formula  space group  case  theory  calculated band gap E_g [eV]  measured
carbon  #69  +1.5% shear strain between [010] and [001]  HSEsol  0.00  unstrained C (diamond, Fd-3m): band gap = 5.48 eV (0 K)